Computed values

Compound  System  Functional  Remark  Result
interstitial H near the interface of SiO2 on Si0.75Ge0.25(001) strained to Si  0.9 Å into the Si0.75Ge0.25 from interface 2, bonded to 2 Si at charge +1, bonded to 1 Si at charge -1  HSE06  one site in one model; a metastable level; this method missed its lab check  vertical trap level above E_V of Si0.75Ge0.25, charge state 0 → +1 0.50 eV; lattice relaxation energy following the vertical 0 → +1 transition 0.26 eV; mass-weighted distortion ΔQ (+1/0) 1.9 amu^½ Å
Ge vacancy near the heterointerface of Si0.75Ge0.25 coherently grown on Si(001)  2.1-Å depth into Si0.75Ge0.25 relative to interface 1, bonded to 4 Si atoms  HSE06  one site in one model; one charge is only metastable; a nearby site is lower; a lower state of another sort isn't counted; this method missed its lab check  vertical trap level above E_V of Si0.75Ge0.25, charge state +1 → 0 0.04 eV; lattice relaxation energy following the vertical +1 → 0 transition 0.20 eV; mass-weighted distortion ΔQ (+1/0) 5.0 amu^½ Å